Calculated properties

Within DFT-LDA, AgPPd (F4̄3m) is found to have a density of electronic states g(E) within roughly 0.2 eV on either side of the Fermi level of 0.520 states/eV per atom, a mean carrier speed at the Fermi energy of 7.514 10⁵ m/s, an isotropically averaged Drude plasma energy of 7.005 eV and an orientationally averaged ρλ figure of merit of 7.608 10⁻¹⁶ Ω m².
Mo₂O₈W (P3̄m1) (under biaxial strain of +1.5% in the (0001) plane) was studied in r2SCAN+rVV10, where its length of lattice vector a equals 5.721 Å, its lattice constant c equals 5.806 Å, its volumetric mass density equals 5.082 g/cm³, its average distance from each atom to its closest neighbor equals 1.790 Å, its shortest O–X distance (X in the first shell) equals 1.708 Å and its longest O bond length in the first coordination shell equals 1.933 Å.